First-principles data

According to PBE+D3(BJ), Li4Mg (C2/m) has a density of states within about 0.2 eV of the Fermi level of 0.501 states/eV per atom.
At the PBE level, PdNi6 (Immm) shows a density of states within about 0.2 eV of the Fermi level of 1.576 states/eV per atom, a spin polarisation near the Fermi level of -79.57 % and a largest spin moment on one atom of 0.714 μB.
At the LDA level, Sr2PbNbO6 (P4/mmm) shows a density of states within about 0.2 eV of the Fermi level of 0.060 states/eV per atom.
At the PBEsol level, EuGeN2 (P3m1) (on the lattice of EuSiN2) (remark: doubtful) shows a density of states within about 0.2 eV of the Fermi level of 0.413 states/eV per atom and a spin polarisation near the Fermi level of 86.61 %.
According to PBEsol, NbAlN2 (P3m1) (at 12 GPa) has a density of states within about 0.2 eV of the Fermi level of 0.446 states/eV per atom and a mean Fermi velocity of 3.151 10⁵ m/s.
According to LDA, CaSnBi2 (P4/mmm) has a density of states within about 0.2 eV of the Fermi level of 0.560 states/eV per atom.
According to PBEsol, TiTaWSi6 (P2) (-1.5% axial strain in the [001] direction) has a density of states within about 0.2 eV of the Fermi level of 0.343 states/eV per atom, an energy relative to the unstrained cell of 3.785 meV/atom and a uniaxial stress, positive in tension of -5.763 GPa.
According to PBEsol, ZrNbTi2Si4 (Pmmm) has a density of states within about 0.2 eV of the Fermi level of 0.559 states/eV per atom.
At the PBEsol level, Hf2VRu (P4/mmm) shows a density of states within about 0.2 eV of the Fermi level of 1.281 states/eV per atom and a mean Fermi velocity of 3.550 10⁵ m/s.
According to r2SCAN, rock-salt columbium carbide (at 10 GPa) has a density of states within about 0.2 eV of the Fermi level of 0.341 states/eV per atom and a mean Fermi velocity of 8.653 10⁵ m/s.
At the vdW-DF2 level, ZrTaC2 (R-3m) shows a density of states within about 0.2 eV of the Fermi level of 0.275 states/eV per atom.
According to LDA (VWN), zirconium(IV) telluride (P-3m1) (same cell size and shape as PtTe2) has a density of states within about 0.2 eV of the Fermi level of 0.525 states/eV per atom and a mean Fermi velocity of 4.266 10⁵ m/s.